Computed values

| Compound | Case | Method | Remark | Log10 of the uptake rate on Mo(110) over that on crystalline HfO2 (250 °C) | Log10 of the uptake rate on Mo(110) over that on crystalline HfO2 (400 °C) | Log10 of the uptake rate on Mo(110) over that on crystalline HfO2 (550 °C) |
|---|---|---|---|---|---|---|
| bare Mo(110) versus hydroxylated monoclinic HfO2(-111), with 2.3 terminal OH and 2.3 bridging OH per nm² | initial uptake of MoCl5 with no inhibitor, precursor supplied at 10 Pa | transition-state theory on optB88-vdW//r2SCAN+rVV10 (no better than guessing on published processes) | r2SCAN+rVV10 missed its lab check on sticking probabilities; first steps on ideal surfaces, not a film's selectivity; this approach missed its lab check on selectivity; uptake on Mo(110) may be too high; uptake on crystalline HfO2 may be too high | 0.0 | 0.0 | 0.0 |